First-principles data

Crystal	Case	Functional	Remark	Result
intermediate in the aqueous cleavage of the Si-B bond of SiH2(OH)-BH3⁻ (a cluster model of boron-doped silicon) by HF2⁻ with NH4⁺	3 further explicit waters, etchant at 1 mol/L, its parts already together, direct path with no adduct; at this point: with the bond whole	ωB97M-V/SMD//B3LYP-D4	-	Wiberg bond index of the Si–B bond to the leaving group 0.34; IAO partial charge of the central Si 1.25 e; IAO partial charge of the leaving boron atom -0.36 e
third transition state in the aqueous cleavage of the Si-B bond of SiF3-BH3⁻ (a cluster model of boron-doped silicon) by F⁻	3 further explicit waters, etchant at 1 mol/L, associative path; at this point: Si-F forms and Si-B breaks	ωB97M-V/SMD//B3LYP-D4	continuum solvation is poor at so high a charge	Wiberg bond index of the Si–B bond to the leaving group 0.18; IAO partial charge of the central Si 1.98 e; IAO partial charge of the leaving boron atom -0.33 e; WBI of the forming Si–F bond 0.07